Simulation summary

Q: What does DFT-r2SCAN give for farringtonite Mg3(PO4)2?
A: The density is 2.76 g/cm³, the energy above competing phases is -52 meV/atom and the cohesive energy is 5.52 eV/atom.
Experimentally, it has a density of 2.76 g/cm³ (farringtonite).